Calculated properties

compound; theory; remark; 0 K thermochemical threshold energy [eV]
SnS⁺ + S + 2e⁻ channel in electron ionization of gaseous SnS₂; CCSD(T)//ωB97X-D3(BJ); not checked against measurements; 11.53